First-principles data

crystal & symmetry & case & method & result & measured \\
\hline
cadmium metaarsenate & C2/m & - & r2SCAN+rVV10 & shear modulus 29.3 GPa; Young's modulus 75.8 GPa & - \\
Dy3CdC & Pm-3m & - & r2SCAN+rVV10 & density of Dy d states at the Fermi level 0.72 per eV per Dy atom & - \\
Pd5 Sr1 & P6/mmm & - & r²SCAN & density 9.24 g/cm³; energy above competing phases -12 meV/atom; cohesive energy 4.10 eV/atom; states at Fermi level 0.87 per eV per atom & density 9.266 g/cm³ (Cu5Ca type) \\
SrP2O4F4 & C2/c & - & r2SCAN+rVV10 & density 3.70 g/cm³; energy above competing phases 9 meV/atom; cohesive energy 5.12 eV/atom & - \\
Co2 Pd2 Pt6 Si1 & P4/mmm & - & r²SCAN & bulk modulus 216 GPa & - \\
I4 K2 Pt1 & P4/mmm & - & r²SCAN & magnetic moment 0.00 μB per atom & - \\
Li1 Mn1 Sc1 Se3 & P6$_{3}$22 & - & r2SCAN+rVV10 & volume 20.0 Å³ per atom & - \\
Cr1 Cs1 F3 & Cc & - & r2SCAN+rVV10 & volume 17.1 Å³ per atom & - \\
Au1 S2 Tl1 & P2/c & - & r2SCAN+rVV10 & volume 25.3 Å³ per atom & - \\
Be1 Cl4 Co1 & I$\bar{4}$ & double counting: following, kelvin: 600 & PBEsol+DMFT at 600 K & magnetic ions' share of the states at the poorer edge of the gap by DMFT, taken as 0 if there is no gap or a wide band sets it 71 %; mean lasting moment of the Co atoms by DMFT 2.9 μB & - \\
Lu2ScTl3 & P4/mmm & - & r²SCAN & formation energy -0.32 eV per atom & - \\
Ba2 Cs2 Cu3 F12 & C2/m & - & GGA-PBE & largest atomic moment 0.71 μB; magnetisation 0.11 T; lead of parallel spins over the best other order 4 meV per magnetic atom & - \\